First-principles data

Q: What does PBEsol, for the best-conducting or the mean polarisation give for MgZnAl2 [Cmcm] (wavelength: 532, thickness: 10)?
A: The lowest plasmon resonance energy (max-conductivity or avg. polarization) is 13.46 eV.

Q: What does r2SCAN+rVV10 give for TlBiSe2 [P3m1]?
A: The net spin moment is 0.00 μB per atom.

Task: estimate the r²SCAN result for V2ZrH4 [I41/a].
Answer: highest zone-centre vibrational wavenumber excluding the longitudinal-optical (LO) shift 1490 cm^-1, frequency of the lowest-lying optical mode 134 cm^-1 and frequency ω for in-phase motion of hydrogen and its periodic copies 1247 cm^-1

Task: estimate the HSE06 with spin-orbit coupling result for BiF3 [P63cm].
Answer: single-axis share of the spin texture at the conduction band minimum in HSE06 100 %, CBM spin splitting (HSE06) 74 meV, energy gap Eg from the HSE06 hybrid functional with spin–orbit interaction 5.75 eV, valence-band-edge spin splitting calculated with HSE06 1 meV, Rashba parameter at the conduction band minimum (HSE06) 0.19 eV Å and overall weight of one spin axis in the CB-edge spin texture with the HSE06 hybrid functional 50 %